BaGeAs₂ (space group No. 122) was studied in PBEsol, where its volume equals 27.7 Å³/atom.